Computed values

crystal; symmetry; case; functional; remark; result
ordered Hf0.5Zr0.5O2; Pc, #7; (010) slab, slab thickness = 5.1 Å; GGA-PBE; -; "average nearest-neighbor distance 2.010 Å; z_max − z_min of the slab's atomic positions 4.237 Å; minimum nearest-neighbour distance 1.955 Å"
Mo; -; (110) slab, ~9 Å thick, outermost Mo replaced by Nb; GGA-PBE; -; "average nearest-neighbor distance 2.730 Å; thickness between the outermost atoms 6.731 Å; substituent–host NN distance in the slab 2.753 Å"
Al4 Cu1 Ru1; R-3m, #166; (11-20) slab, slab thickness = 8.1 Å; r²SCAN; -; "average nearest-neighbor distance 2.452 Å; z_max − z_min of the slab's atomic positions 6.254 Å; minimum nearest-neighbour distance 2.406 Å"
As2 Au1 Ba2 Pt1; P-6m2, #187; (11-20) slab, slab thickness = 8.8 Å; GGA-PBEsol; -; "average nearest-neighbor distance 2.718 Å; z_max − z_min of the slab's atomic positions 6.995 Å; minimum nearest-neighbour distance 2.411 Å"
Al1 Cu1 Mn2; Pmmm, #47; (110) slab, slab thickness = 8.6 Å; GGA-PBEsol; -; "average nearest-neighbor distance 2.550 Å; z_max − z_min of the slab's atomic positions 6.663 Å; minimum nearest-neighbour distance 2.523 Å"
Zr2N; P42/mnm; (001) surface, 6.6 Å film; GGA-PBEsol; -; "average nearest-neighbor distance 2.134 Å; z_max − z_min of the slab's atomic positions 4.700 Å; minimum nearest-neighbour distance 2.041 Å"
Li1 Rb1 S1; P4/nmm, #129; (100) slab, slab thickness = 13.1 Å; GGA-PBEsol; -; "average nearest-neighbor distance 2.704 Å; z_max − z_min of the slab's atomic positions 11.27 Å; minimum nearest-neighbour distance 2.383 Å"
Al3 As1 P1 Sb1; Cm, #8; (010) slab, slab thickness = 4.1 Å; GGA-PBEsol; -; "average nearest-neighbor distance 2.380 Å; z_max − z_min of the slab's atomic positions 3.079 Å; minimum nearest-neighbour distance 2.297 Å"
Bi1 Na1 S1 Se1; R3m, #160; (11-20) slab, slab thickness = 8.3 Å; GGA-PBE; -; "average nearest-neighbor distance 2.675 Å; z_max − z_min of the slab's atomic positions 6.499 Å; minimum nearest-neighbour distance 2.571 Å"
Te; -; (001) slab, ~10 Å thick, outermost Te replaced by S; GGA-PBE; -; "average nearest-neighbor distance 2.585 Å; thickness between the outermost atoms 5.170 Å; substituent–host NN distance in the slab 2.585 Å"
Pt2Mo-type MoNi2; Immm, #71; (110) slab, slab thickness = 4.2 Å; GGA-PBEsol; -; "average nearest-neighbor distance 2.445 Å; z_max − z_min of the slab's atomic positions 2.002 Å; minimum nearest-neighbour distance 2.419 Å"
Hf1 S6 Zr2; P-3m1, #164; (0001) slab, slab thickness = 8.7 Å; r²SCAN; -; "average nearest-neighbor distance 2.565 Å; z_max − z_min of the slab's atomic positions 7.589 Å; minimum nearest-neighbour distance 2.478 Å"
Sc2PtLi; Fm-3m; (110) surface, 4.7 Å film; GGA-PBE; -; "average nearest-neighbor distance 2.703 Å; z_max − z_min of the slab's atomic positions 2.686 Å; minimum nearest-neighbour distance 2.625 Å"
Au2 In1 Sc1; -; (110) slab, ~7 Å thick, outermost Au replaced by Ag; GGA-PBEsol; -; "average nearest-neighbor distance 2.863 Å; thickness between the outermost atoms 5.012 Å; substituent–host NN distance in the slab 2.901 Å"
Au1 Rb1; Pm-3m, #221; (110) slab, slab thickness = 17.8 Å; GGA-PBE; -; "average nearest-neighbor distance 3.590 Å; z_max − z_min of the slab's atomic positions 14.79 Å; minimum nearest-neighbour distance 3.573 Å"
3R-MoTe2; -; two-dimensional structure, layer count 3; rVV10; -; "average nearest-neighbor distance 2.764 Å; thickness between the outermost atoms 17.89 Å; average interlayer spacing 7.124 Å"
Pt1 Ru5; Pmmn, #59; (010) slab, slab thickness = 19.3 Å; r²SCAN; -; "average nearest-neighbor distance 2.612 Å; z_max − z_min of the slab's atomic positions 17.26 Å; minimum nearest-neighbour distance 2.586 Å"
IrCo; R-3m; (11-20) surface, 5.3 Å film; GGA-PBE; not the ground state; "average nearest-neighbor distance 2.483 Å; z_max − z_min of the slab's atomic positions 3.674 Å; minimum nearest-neighbour distance 2.454 Å"
Mg2ZnO3; -; (10-10) film, about 10 Å thick ({211} on the underlying cubic axes), with Ca for the outermost Mg; GGA-PBEsol; -; "average nearest-neighbor distance 2.056 Å; thickness between the outermost atoms 9.588 Å; substituent–host NN distance in the slab 2.123 Å"
Pd3 Pt1 Te4; P-3m1, #164; (10-10) slab, slab thickness = 10.8 Å; GGA-PBEsol; -; "average nearest-neighbor distance 2.729 Å; z_max − z_min of the slab's atomic positions 9.390 Å; minimum nearest-neighbour distance 2.708 Å"
HfTiO4; Pc; (010) surface, 15.8 Å film; GGA-PBEsol; -; "average nearest-neighbor distance 1.901 Å; z_max − z_min of the slab's atomic positions 14.72 Å; minimum nearest-neighbour distance 1.824 Å"
ordered Ga0.75Al0.25N; C2/m, #12; (010) slab, slab thickness = 4.5 Å; GGA-PBE; -; "average nearest-neighbor distance 2.043 Å; z_max − z_min of the slab's atomic positions 2.984 Å; minimum nearest-neighbour distance 1.973 Å"
Nb3VN4; P-6m2; (11-20) surface, 5.8 Å film; GGA-PBE; -; "average nearest-neighbor distance 2.056 Å; z_max − z_min of the slab's atomic positions 4.264 Å; minimum nearest-neighbour distance 1.913 Å"
ordered InP0.6Sb0.4; I-4m2, #119; (100) slab, slab thickness = 6.5 Å; GGA-PBEsol; -; "average nearest-neighbor distance 2.605 Å; z_max − z_min of the slab's atomic positions 5.173 Å; minimum nearest-neighbour distance 2.542 Å"
O2 Zr1; P4_2/nmc, #137; (100) slab, slab thickness = 7.2 Å; GGA-PBE; -; "average nearest-neighbor distance 2.022 Å; z_max − z_min of the slab's atomic positions 5.698 Å; minimum nearest-neighbour distance 2.005 Å"
Rh3 Te4; C2/m, #12; (001) slab, slab thickness = 5.9 Å; GGA-PBEsol; -; "average nearest-neighbor distance 2.580 Å; z_max − z_min of the slab's atomic positions 5.197 Å; minimum nearest-neighbour distance 2.567 Å"
ordered GaTe0.5Se0.5; R3m, #160; two-dimensional structure, layer count 3; PBE+D3(BJ); -; "average nearest-neighbor distance 2.513 Å; thickness between the outermost atoms 21.02 Å; average interlayer spacing 8.062 Å"
ordered TaW1.5Mo0.5; Cmm2, #35; (010) slab, slab thickness = 4.5 Å; GGA-PBEsol; -; "average nearest-neighbor distance 2.604 Å; z_max − z_min of the slab's atomic positions 2.291 Å; minimum nearest-neighbour distance 2.535 Å"
ordered MgS0.5Se0.5; R3m, #160; (11-20) slab, slab thickness = 6.1 Å; DFT-LDA; -; "average nearest-neighbor distance 2.402 Å; z_max − z_min of the slab's atomic positions 4.435 Å; minimum nearest-neighbour distance 2.344 Å"
Al1 As3 Ga2; Imm2, #44; (010) slab, slab thickness = 6.1 Å; GGA-PBE; -; "average nearest-neighbor distance 2.474 Å; z_max − z_min of the slab's atomic positions 4.513 Å; minimum nearest-neighbour distance 2.461 Å"
orthorhombic WTe2; -; two-dimensional structure, layer count 2; PBE+D3(BJ); -; "average nearest-neighbor distance 2.748 Å; thickness between the outermost atoms 11.06 Å; average interlayer spacing 6.871 Å"
Bi1 Mn1; P6_3/mmc, #194; (10-10) slab, slab thickness = 14.9 Å; GGA-PBE; -; "average nearest-neighbor distance 2.825 Å; z_max − z_min of the slab's atomic positions 13.64 Å; minimum nearest-neighbour distance 2.748 Å"